DFT (r2SCAN) run on Na₂Te₄O₉ (sodium tetratellurite) (P1̄, No. 2) finished: net magnetic moment μ = 0.00 μB per atom
HSEsol run on Mg17 Pb1 S18 Se18 Zn18 (P3m1, No. 156) finished: net magnetic moment μ = 0.00 μB per atom
DFT (r2SCAN) run on Ta4Fe4Si7 (I4/mmm) finished: net magnetic moment μ = 0.00 μB per atom
DFT (r2SCAN) run on Ga2 O7 Si2 (C2/m, No. 12) finished: net magnetic moment μ = 0.00 μB per atom
optB86b-vdW run on Pd2 Se3 (Pmmn, No. 59) finished: net magnetic moment μ = 0.00 μB per atom
r²SCAN+rVV10 run on Ag₃AsS₄ (silver thioarsenate) (Pmn2₁, No. 31) finished: net magnetic moment μ = 0.00 μB per atom
r²SCANh run on Mg16Ge7Si8CN32 (P1) finished: net magnetic moment μ = 0.00 μB per atom
DFT (r2SCAN) run on Mo1 Pt3 (Pm3̄m, No. 221) finished: net magnetic moment μ = 0.52 μB per atom
r²SCAN+rVV10 run on Br48 Er7 Na24 Sc1 (P1̄, No. 2) (remark: 4f moments left out) finished: net magnetic moment μ = 0.00 μB per atom
DFT (r2SCAN) run on Au5 Ge3 La2 (Ibam, No. 72) finished: net magnetic moment μ = 0.00 μB per atom
r²SCAN+rVV10 run on Li2HfO3 (C2/c) finished: net magnetic moment μ = 0.00 μB per atom
hybrid DFT (HSE06) run on Cu1 I1 In2 S3 (Cm, No. 8) finished: net magnetic moment μ = 0.00 μB per atom
r²SCAN+rVV10 run on CaGa4O7 (C2/c) finished: net magnetic moment μ = 0.00 μB per atom
hybrid DFT (HSE06) run on FeO (iron(II) oxide) (C2/m, No. 12) finished: net magnetic moment μ = 0.00 μB per atom
hybrid DFT (HSE06) run on Al(OH)₃ (aluminum hydroxide) (P2₁2₁2₁, No. 19) finished: net magnetic moment μ = 0.00 μB per atom
hybrid DFT (HSE06) run on Cu1 Ga7 La8 O24 (P1̄, No. 2) finished: net magnetic moment μ = 0.00 μB per atom